{"formula": "HfO2(001) (monoclinic, clean surface)", "case": "F atom (bonded to N, and to Hf of the surface) of intact adsorbed NF3, surface coverage 0.95 nm⁻²", "xc": "r2SCAN+rVV10", "remark": "the surface is metastable, as it has a lower form; at best metastable, as a reacted form is lower", "bond length d(F-N) [Å]": 1.53, "F(adsorbate)-Hf(surface) bond distance [Å]": 2.41, "height z (z = 0 at the top heavy atom of the adsorbate-free surface) [Å]": 1.0}
{"formula": "SrTiO3 in non-crystalline form", "case": "reaction Ti-O + NH3 → Ti-NH2 + H-O of one molecule with one Ti-O bond, at one 1.98 Å bond picked for a low transition state and for a low product, with the attacked Ti bonded to 5 O, and the leaving O to 3 Ti and 1 Sr at angles of 96°, 107° and 156° to the bond", "xc": "PBE0-D3(BJ) on r2SCAN+rVV10 geometries", "remark": "a learned potential made the glass", "calculated band gap E_g at Γ of the pristine host (no molecule present) [eV]": 5.65, "calculated cell bandgap at the Γ point with the molecule adjacent, prior to reaction [eV]": 5.49}
{"formula": "rock salt MgO", "case": "O vacancy defect complexed with Ga replacing Mg, minimum-energy configuration at every charge state", "xc": "DD-r2SCAN", "remark": "not checked against measurements", "lowest eigenvalue of the elastic dipole tensor in charge state -1, with the Fermi level at the VBM (positive for lattice expansion) [eV]": 14.2, "intermediate principal value of the force dipole tensor (elastic dipole, positive for dilation of the crystal) in the -1 charge state, E_F at the valence band top [eV]": 17.3, "elastic dipole tensor, max. principal value (q = -1, E_F at VBM, > 0 for expansion) [eV]": 17.3}
{"formula": "BiSbTe3", "sg": "P2/m", "case": "C on Te's site, an ordered alloy, on the 1a site with 4 Sb + 2 Bi neighbours at a mean 3.21 Å, in the growth that favours it most, with chemical potentials relative to the elements of 0 eV for C and -0.22 eV for Te", "xc": "r2SCAN+rVV10 with HSE06 band edges", "remark": "an unsure finite-size correction; not checked against measurements", "E_f(q = -2, E_F = E_VBM) [eV]": 4.81, "defect formation enthalpy with the Fermi energy at midgap [eV]": 4.20}